DFT results

When O6Sc2SnZn in #146 is calculated with rigid-ion Morse (force field), the lowest Γ-point phonon frequency excluding acoustic modes (imaginary reported as negative) is 134.4 cm^-1.
When CrNi5P in P4/mmm is calculated with MACE-MPA-0 (machine-learned potential), the lowest Γ-point phonon frequency excluding acoustic modes (imaginary reported as negative) is 137.1 cm^-1.
We ran PET-OMat-S (machine-learned potential) on AlCoCu2Pt2 in #42 and found that its lowest Γ-point phonon frequency excluding acoustic modes (imaginary reported as negative) is -103.6 cm^-1.
We ran rVV10 on C4H5BrIN3 in #2 and found that its lowest Γ-point phonon frequency excluding acoustic modes (imaginary reported as negative) is 40.02 cm^-1.
When Kr in #194 (+2% uniaxial strain along [1-100], other dimensions held) is calculated with LDA, the lowest Γ-point phonon frequency excluding acoustic modes (imaginary reported as negative) is 28.98 cm^-1.
We ran GGA-PBEsol on CaLaPTe in #160 and found that its lowest Γ-point phonon frequency excluding acoustic modes (imaginary reported as negative) is 95.75 cm^-1.
We ran GGA-PBEsol on Y3Hg4Al2 in C2/m and found that its lowest Γ-point phonon frequency excluding acoustic modes (imaginary reported as negative) is 33.56 cm^-1.
When Sc2Zn5Hg in Amm2 is calculated with MACE-MPA-0 (machine-learned potential), the lowest Γ-point phonon frequency excluding acoustic modes (imaginary reported as negative) is 48.26 cm^-1.